Calculations on a surface Ti atom (bonded to 10 Ti, and to 2 C, 2 O and Mo of the adsorbate; 0.1 Å below the adsorbate-free surface's top heavy atom) beside reacted Mo(CO)6 (split into C4MoO4 (on Ti), C (on Ti), O (on Ti) and CO (on Ti)) on clean (0001) surface of titanium (areal coverage of 0.84 per square nanometer) with r²SCAN+rVV10 (remark: other products may be lower) yield a shortest Ti-Ti bond distance of 2.72 Å, a longest Ti–Ti bond length of 3.78 Å, a distance from Ti to the nearest C atom of the adsorbate of 2.09 Å, a length of the longest titanium–carbon bond to the adsorbed species of 2.15 Å, a distance from Ti to the nearest O atom of the adsorbate of 2.16 Å and a length of the longest titanium–oxygen bond to the adsorbed species of 2.20 Å.